DFT results

tetragonal CrCoPt2 (space group P4/mmm), +1.5% biaxial strain in the (001) plane by HSE12s (remark: doubtful: it relaxed to a cell whose proportions differ from the given one's by over 8%) -> near-Fermi-level density of states (DOS, window half-width ≈ 0.2 eV) 0.675 states/eV per atom, near-EF spin polarization 4.12 %, largest local spin magnetic moment μ_spin 3.705 μB, strain-induced change in total energy 156.9 meV per atom, average in-plane normal stress (+ tensile, − compressive) 5.614 GPa
Re3Se2Te4 (space group P3m1) by DFT-LDA (remark: doubtful: it includes the strain energy of another functional's geometry) -> enthalpy of formation 0.13 eV per atom